Within r2SCAN+rVV10, CaLaNi2Si4 [Amm2] is found to have a density of states within about 0.2 eV of the Fermi level of 0.393 states/eV per atom. Within HSE06, AlPbO3 [P-31m] is found to have a volume of 15 Å³/atom. rhombohedral Li₂TlAsI₆ [R3̄] (+2% axial strain in the [0001] direction) was studied in PBEsol (remark: without LO-TO splitting), where its highest zone-center phonon equals 252 cm-1. tetragonal TiRhZn [P4mm] was studied in PBEsol (remark: without LO-TO splitting), where its highest zone-center phonon equals 295 cm-1. ZrMoGe2Sb2 [P4mm] was studied in PET-MAD-S 1.6 (machine-learned potential), where its bulk modulus equals 105 GPa. Within r2SCAN+rVV10, ZrPdNiAl [F-43m] is found to have a density of states within about 0.2 eV of the Fermi level of 0.705 states/eV per atom and a mean Fermi velocity of 3.831 10⁵ m/s. tetragonal LiZn₂InO₄ [I4̄2m] was studied in PBEsol, where its lowest optical phonon at the zone centre (negative if imaginary) equals 119.7 cm⁻¹. orthorhombic LaPtInGa₂ [F222] was studied in HISS, where its density of states within about 0.4 eV of the Fermi level equals 0.362 states/eV per atom. Within PET-MAD-S 1.6 (machine-learned potential), cubic Nb₃Au [Pm3̄n] (-0.5% (110) biaxial strain) is found to have a lowest optical phonon at the zone centre (negative if imaginary) of 47.41 cm⁻¹. Within r2SCAN+D3(BJ), rhombohedral Sc₂ZnSiO₆ [R3] is found to have a lowest optical phonon at the zone centre (negative if imaginary) of 129.6 cm⁻¹, a mean electronic relative permittivity of 4.100, a long-wavelength refractive index (mean over directions) of 2.025 and a birefringence (extraordinary less ordinary index) of -0.055. Within PET-MAD-S 1.6 (machine-learned potential), trigonal In₂AlSbAs₂ [P3m1] (remark: without LO-TO splitting) is found to have a highest zone-center phonon of 358 cm-1. Within PBEsol, tetragonal Sc₂LaNi [P4mm] is found to have a density of states within about 0.2 eV of the Fermi level of 1.511 states/eV per atom, a mean Fermi velocity of 2.025 10⁵ m/s, a shear modulus (Hill average) of 19.83 GPa, a Young's modulus (Hill average) of 53.60 GPa, an elastic constant C11 of 100.0 GPa and an elastic constant C12 of 36.36 GPa. Nb5Ru [P4/mmm] (+0.8% uniaxial strain along [100]) was studied in WC, where its density of states within about 0.2 eV of the Fermi level equals 0.808 states/eV per atom. Within MACE-MPA-0 (machine-learned potential), trigonal Ba₃Au₂Cd₂As₄ [P3̄m1] is found to have an elastic constant C44 of 24.86 GPa, a Poisson's ratio (Hill average) of 0.268, a longitudinal speed of sound in a polycrystal of 3.524 km/s, a transverse speed of sound in a polycrystal of 1.985 km/s and an elastic Debye temperature of 216.0 K. rhombohedral Cd₂Pb₂SeTe₃ [R3m] was studied in r²SCAN (remark: without LO-TO splitting), where its highest zone-center phonon equals 169 cm-1. tetragonal Tl₂PtBr₄Cl₂ [I4/mmm] was studied in r2SCAN+SOC (remark: doubtful), where its hole mass (harmonic mean over directions) equals 1.716 m_e.